Computed values

| Crystal | Case | Functional | Remark | Formation energy (charge 0) [eV] |
|---|---|---|---|---|
| amorphous indium zinc oxide (1:5 In:Zn) with one O replaced by N | averaged over sites, Fermi level at EC, chemical potentials from ½N2 and ½O2 | DFT (r2SCAN) | a learned potential made the glass; not checked against measurements, and a related check on crystals missed; a single hole may be bound too weakly | 4.53 |